First-principles data

compound & system & method & remark & result \\
\hline
non-crystalline SiO$_2$ bearing 4.1 surface OH groups per nm² & reaction O-H* + AlMe3 → O-AlMe2* + CH4 (first ligand exchange), periodic cell with a 1.45 nm² cross section & HSE06-D3(BJ)//r²SCAN+rVV10 with a CCSD(T) cluster correction & not checked against measurements; one patch of a glass that a learned potential made & initial-state adsorption energy ΔE$_{ads}$ (negative if energetically favourable) -1.13 eV; energy of reaction ΔE$_r$ (reactants and products both separated) -2.50 eV; ΔE$_{rxn}$ from separated reactants to products still adsorbed on the surface -2.60 eV; desorption energy E$_{des}$ of the gaseous product 0.10 eV \\
chlorine-terminated Si(001)-2×1 surface with SB steps in the rebonded configuration & reaction GeH4(g) + Cl* → GeH3* + HCl(g) (exchange with a surface group; the two bonds swap partners) at a surface Si atom that is rebonded to a step, 4.73 nm² slab cell & r²SCAN+rVV10 & not checked against measurements & binding energy before reaction (negative if bound) -0.24 eV; E$_{rxn}$ (separated products vs. separated reactants) 0.48 eV; reaction energy to the adsorbed product state, referenced to the separated reactants, before desorption 0.43 eV; E$_{des}$ of the gaseous product 0.05 eV \\
fluorinated m-ZrO$_2$(-111) with 18.0 F/nm² & ligand transfer F* + AlCl(CH3)2 → CH3* + AlFCl(CH3), which hands CH3 to a top Zr atom (originally bonded to 5 F and 3 O), lateral cell area of 1.33 nm² & RPBE//r²SCAN+rVV10 & not checked against measurements; the starting site has a lower form; the surface is metastable, as it has a lower form & initial-state adsorption energy E$_{ads}$ (negative values indicate binding) -0.04 eV; reaction energy at infinite separation of both reactants and products 0.45 eV; reaction energy to the adsorbed products, referenced to the separated reactants, excluding desorption 0.35 eV; desorption energy (E$_{des}$) of the gas-phase product 0.11 eV \\
Si0.5Ge0.5(100)-(2×1), with one F on each dimer atom & etch step (*Ge)2SiF2 + F2(g) → (*Ge)SiF3 + *GeF (F2 breaking the Si-Ge back bond; once the site has reacted with 1 F2), at a site where one Si atom starts bonded to F at 1.58, F at 1.59, Ge at 2.37, Ge at 2.37 Å, 1.22 nm² cell & r²SCAN+rVV10 & not checked against measurements; one random arrangement of the alloy & initial-state adsorption energy E$_{ads}$ (negative values indicate binding) -0.19 eV; product energy with respect to the separated reactants -7.06 eV; reaction energy relative to the separated reactants, at the most favorable site found -7.24 eV \\
hydrogen-terminated Ge(001)-2×1 surface & reaction SiH2Cl2(g) + H* → SiH2Cl* + HCl(g) (exchange with a surface group; the two bonds swap partners) at a surface Ge atom, 2.56 nm² slab cell & HSE06-D3(BJ)//r²SCAN+rVV10 & not checked against measurements & binding energy before reaction (negative if bound) -0.44 eV; E$_{rxn}$ (separated products vs. separated reactants) 0.31 eV; reaction energy to the adsorbed product state, referenced to the separated reactants, before desorption 0.06 eV; E$_{des}$ of the gaseous product 0.25 eV \\
hydroxylated α-Al2O3(1-102), with 4.1 terminal OH and 4.1 bridging OH per nm² & reaction O-H* + HfCl4 → O-HfCl3* + HCl (first ligand exchange), 1.22 nm² slab cell & r²SCAN+rVV10 & not checked against measurements & binding energy before reaction (negative if bound) -3.04 eV; E$_{rxn}$ (separated products vs. separated reactants) -1.90 eV; overall reaction energy at the best site found, separated reactants to separated products -2.06 eV; reaction energy to the adsorbed product state, referenced to the separated reactants, before desorption -2.27 eV; E$_{des}$ of the gaseous product 0.37 eV \\